Compound & Space group & Theory & Result & observed \\
\hline
Y3Cu4Ge4 & Immm & r2SCAN & plasma energy 3.2 eV; root mean square Fermi speed 0.61 ×10⁶ m/s; coupling weighted logarithmic mean phonon energy 15 meV; coupling weighted root mean square phonon energy 18 meV; lambda times mean square phonon energy 58 meV²; phonon energy below which half of lambda lies 17 meV & - \\
Ta$_2$La$_3$N$_6$ & I4/mmm & PBEsol + SOC & plasma energy 2.7 eV; root mean square Fermi speed 0.39 ×10⁶ m/s; coupling weighted logarithmic mean phonon energy 19 meV; coupling weighted root mean square phonon energy 29 meV; lambda times mean square phonon energy 680 meV²; phonon energy below which half of lambda lies 16 meV & - \\
BaSrPdAg & Amm2 & r2SCAN & plasma energy 3.5 eV; root mean square Fermi speed 0.58 ×10⁶ m/s; coupling weighted logarithmic mean phonon energy 7.9 meV; coupling weighted root mean square phonon energy 9.0 meV; lambda times mean square phonon energy 15 meV²; phonon energy below which half of lambda lies 7.8 meV & - \\
SnPtBa & P2$_1$3 & PBEsol + SOC & plasma energy 2.1 eV; root mean square Fermi speed 0.48 ×10⁶ m/s; states of both spins at Fermi level 0.21 per eV per atom; electron phonon coupling lambda 0.19; transport electron phonon coupling 0.18; phonon energy below which half of the transport coupling lies 7.9 meV & - \\
epsilon-SnAg$_3$ & - & PBEsol + SOC & plasma energy 6.5 eV; root mean square Fermi speed 1.05 ×10⁶ m/s; coupling weighted logarithmic mean phonon energy 9.5 meV; coupling weighted root mean square phonon energy 11 meV; lambda times mean square phonon energy 39 meV²; phonon energy below which half of lambda lies 9.6 meV & - \\
A15 Mo$_3$Ge & - & r2SCAN & plasma energy 5.8 eV; root mean square Fermi speed 0.64 ×10⁶ m/s; states of both spins at Fermi level 0.48 per eV per atom; electron phonon coupling lambda 0.47; transport electron phonon coupling 0.45; phonon energy below which half of the transport coupling lies 22 meV & electron–phonon coupling constant = 0.46 (A15, by McMillan's formula, disordered sample, residual resistivity about 45 uohm cm, mu*=0.1) \\
Hf$_3$C$_2$N & P$\bar{3}$m1 & PBEsol + SOC & plasma energy 5.4 eV; root mean square Fermi speed 0.93 ×10⁶ m/s; states of both spins at Fermi level 0.16 per eV per atom; electron phonon coupling lambda 0.28; transport electron phonon coupling 0.33; phonon energy below which half of the transport coupling lies 50 meV & - \\
Y$_4$PSe$_2$S & P2/m & r2SCAN & plasma energy 4.0 eV; root mean square Fermi speed 0.64 ×10⁶ m/s; coupling weighted logarithmic mean phonon energy 17 meV; coupling weighted root mean square phonon energy 20 meV; lambda times mean square phonon energy 130 meV²; phonon energy below which half of lambda lies 16 meV & - \\